Computed values

BaYNaSe3 (#63) by MACE-MPA-0 (machine-learned potential) (remark: without LO-TO splitting) => highest Γ-point phonon frequency 253 cm⁻¹
Cr2AgS4 (#227), tetrahedral spin order by LDA => maximum site-projected spin moment 2.276 μ_B, ΔE relative to the FM-initialised state 98.56 meV per Cr atom
ZrCuGe2 (#129) by HSE06 => mean density of states in a window of roughly ±0.2 eV centred on EF 0.279 states/eV per atom
C7H11NO5 (#2), -2% strain applied along the [010] axis by r2SCAN+D3(BJ) => theoretical bandgap 2.98 eV
HfNi2Ru4Zn (#38), biaxially strained by -2.25% in the (001) plane, cell otherwise fixed by r2SCAN => mean density of states in a window of roughly ±0.2 eV centred on EF 0.846 states/eV per atom, strain energy 23.74 meV/atom, mean biaxial stress (tension positive) -13.14 GPa
CHI3 (P63), at 8 GPa by r2SCAN+D3(BJ) => theoretical minimum direct energy gap 1.764 eV
NiFe (R-3m) by r2SCAN+rVV10 => mean density of states in a window of roughly ±0.2 eV centred on EF 0.926 states/eV per atom, average Fermi velocity 3.630 10⁵ m/s, spin polarization ratio near the Fermi energy -70.59 %, maximum site-projected spin moment 2.893 μ_B [lab value: Fe0.5Ni0.5 (alloy, Fm-3m): ordered moment 2.54 μB (single crystal, for Fe, 300 K, disordered, neutron scattering)]
LaNaSeSO8 (#156) by LDA => theoretical bandgap 3.80 eV